Simulation summary

GaN(10-10), with one NH2 on each top Ga and one H on each top N, etch step *Ga + *NH2 + HF(g) → *Ga-F + NH3(g) (HF turning NH2 into NH3; once the site has reacted with 1 HF), 0.99 nm² cell
functional: r²SCAN+rVV10
remark: the saddle covers only a later part of the step; the saddle may be that of another motion; charges from the smooth valence density
Bader charge of the reacting N atom at the transition state: -1.39 e
Bader charge of the reacting F atom at the transition state: -0.81 e
Bader charge of the reacting H atom at the transition state: 0.69 e

β-Si3N4(10-10) with 4.5 NH2 and 4.5 NH per nm², etch step (*N)3SiF + HF(g) → (*N)2SiF2 + *NH (HF breaking the Si-N back bond), 1.32 nm² cell
functional: r²SCAN+rVV10
remark: charges from the smooth valence density
Bader charge of the reacting N atom at the transition state: -2.17 e
Bader charge of the reacting Si atom at the transition state: 3.11 e
Bader charge of the reacting F atom at the transition state: -0.80 e
Bader charge of the reacting H atom at the transition state: 0.59 e